DFT results

Crystal  Space group  Theory  Compression modulus [GPa]
Pt2PdAl  Fmmm  DFT (PBEsol)  227
Sn2GeSi5  Pmm2  GFN1-xTB (tight binding)  80
TaMoVCrC₂  P4mm, no. 99  HSEsol  310
V6PtGa  Pm-3  DFT (PBEsol)  214
BaZn₃Al₄ intermetallic  P4/mmm, no. 123  PET-MAD-S 1.6 (machine-learned potential)  61
InAl₄P₃Bi₂  R3m, no. 160  PET-OMAD-S (machine-learned potential)  58
Sn2TiS6  C2/m  rVV10  37
Ni3AgAu2In6  R-3  DFT (PBEsol)  97
AgCuAl2S4  I-4  PET-OMAD-S (machine-learned potential)  80
K₂GaF₅ (potassium gallium fluoride)  P4/mmm, no. 123  SG4  24
Sc₂Rh₄Cu₂B (scandium rhodium copper boride)  I4/mmm, no. 139  SevenNet-0 (machine-learned potential)  156
GeNb2SiSb2  P-4m2  DFT (PBEsol)  142
K₂BiIO₆  Fm3̄m, no. 225  MACE-MPA-0 (machine-learned potential)  98
Na3ReO4  I-42m  DFT-LDA  53
W₂PtPd₃ intermetallic  Pmm2, no. 25  PET-OMAD-S (machine-learned potential)  264
CsK2RbAu2P2  Pm  DFT (PBEsol)  22